HSE gives a (100) slab of Pt5Ag6 (roughly 9 Å in thickness, a {211} face of the cubic parent, outermost platinum substituted with nickel) a magnetic moment of 0.19 μ_B/atom.
r²SCAN predicts that iron diboride (10-10) (No. 194) (9.6 Å thick film) has a magnetic moment of 0.18 μ_B/atom.
vdW-DF-cx predicts that MnFe2Ni (11-20) (No. 156) (7.3 Å thick film) has a magnetic moment of 2.42 μ_B/atom.
GGA-PBEsol gives Co3Si (Cmcm) a magnetic moment of 0.71 μ_B/atom.
DFT-LDA predicts that Ti3Cu4Al2 (11-20) (No. 164) (8.5 Å thick film) has a magnetic moment of 0.17 μ_B/atom.
r²SCAN+rVV10 gives a 2D slab of MnSbTe (No. 156) (1 monolayer) a magnetic moment of 1.01 μ_B/atom.
HSE predicts that Ca4FePtO8 (Cmmm) has a magnetic moment of 0.29 μ_B/atom.
GGA-PBEsol predicts that ordered FeCo2Si1.5Ge0.5 (No. 25) has a magnetic moment of 0.45 μ_B/atom.